We ran r²SCAN+rVV10 on Mo2WCaS4 in P-1, No. 2 and found that its net magnetic moment μ is 0.0 μ_B/atom. We ran r²SCAN0 on In7Sc7LaTlF48 in R3, No. 146 and found that its net magnetic moment μ is 0.0 μ_B/atom. We ran DFT-r2SCAN on AlHf3C2 in C2/m, No. 12 and found that its net magnetic moment μ is 0.0 μ_B/atom. We ran DFT-r2SCAN on TaHf2CsS6 in P6_3/mcm, No. 193 and found that its net magnetic moment μ is 0.0 μ_B/atom. We ran DFT-r2SCAN on Fe5Mn3TaHf3 in P3m1, No. 156 and found that its net magnetic moment μ is 1.2 μ_B/atom. We ran r²SCAN+rVV10 on Pt2Sn2GeTe2 in F-43m and found that its net magnetic moment μ is 0.0 μ_B/atom. We ran DFT-r2SCAN on SnB6 in P3m1, No. 156 and found that its net magnetic moment μ is 0.0 μ_B/atom. We ran DFT-r2SCAN on ThH2S in Pmmn, No. 59 and found that its net magnetic moment μ is 0.0 μ_B/atom. When Cd2SiO4 in Fd-3m, No. 227 is calculated with r²SCAN+rVV10, the net magnetic moment μ is 0.0 μ_B/atom. We ran DFT-r2SCAN on Zn7Cu4PtRh4Ge2 in P4/mmm, No. 123 and found that its net magnetic moment μ is 0.0 μ_B/atom. We ran DFT-r2SCAN on MgCdZnAs2 in P42/nmc and found that its net magnetic moment μ is 0.0 μ_B/atom. When AgBaTeF in P4/mmm, No. 123 is calculated with r²SCAN+rVV10, the net magnetic moment μ is 0.0 μ_B/atom. When CaNiGa2 in Cmcm is calculated with DFT-r2SCAN, the net magnetic moment μ is 0.0 μ_B/atom. When IrRuPb2O7 in Imma, No. 74 is calculated with DFT-r2SCAN, the net magnetic moment μ is 0.0 μ_B/atom. When Ti6Rb2O13 in C2/m, No. 12 is calculated with DFT-r2SCAN, the net magnetic moment μ is 0.0 μ_B/atom. When CuIr in R-3m, No. 166 is calculated with DFT-r2SCAN (remark: the magnetic order is undecided), the net magnetic moment μ is 0.1 μ_B/atom. When CuNi2Ti in I4/mmm, No. 139 is calculated with DFT-r2SCAN, the net magnetic moment μ is 0.0 μ_B/atom. When YHf2WRe5 in C2221 is calculated with DFT-r2SCAN, the net magnetic moment μ is 0.0 μ_B/atom. When GeIr2O6 in Pmma, No. 51 is calculated with DFT-HSE06, the net magnetic moment μ is 0.0 μ_B/atom. We ran DFT-r2SCAN on Pd9Mn7 in I4/mmm, No. 139 and found that its net magnetic moment μ is 0.3 μ_B/atom. When PtRhP in F-43m, No. 216 is calculated with DFT-r2SCAN, the net magnetic moment μ is 0.0 μ_B/atom. We ran DFT-HSE06 on Ta4IrIn3Bi7TlO28 in P1, No. 1 and found that its net magnetic moment μ is 0.0 μ_B/atom. We ran DFT-r2SCAN on Ba3HfNb4O15 in P4bm and found that its net magnetic moment μ is 0.0 μ_B/atom. When BaAg2GeSeS3 in Cm is calculated with DFT-r2SCAN, the net magnetic moment μ is 0.0 μ_B/atom.